Simulation summary

r2SCAN meta-GGA run on initially bare Si(100), with buckled dimers (p(2×2)), then modified (added HBr: 5.1 per nm²), recoil ejection of Br from the surface, kick along the outward normal to the Br atom, which has 1 Br-Si bond to the surface and is outermost, 1.18 nm² cell at 0 K finished: Br–Si bond length to the surface before the recoil = 2.23 Å, QTAIM charge of the kicked Br atom prior to the kick = -0.66 e